First-principles data

melt-quenched amorphous InGaZnO4 (quench rate 3 K/ps), Ga atom (bonded to 4 O; 3.93 Å from the defect) at an O vacancy holding one H (charge -1; as H on metal; the missing O was bonded to 1 In and 2 Ga; nearest metals Ga at 1.6 Å, In at 1.6 Å, Ga at 2.2 Å, In at 3.1 Å and Ga at 3.6 Å) by HSE06 on r²SCAN geometries (remark: such values missed their lab check; a learned potential made the glass; metals trap two of the electrons, and in HSE06 such forms are almost never as stable as charge +1) -> quadrupole coupling C_Q of ⁷¹Ga 26.5 MHz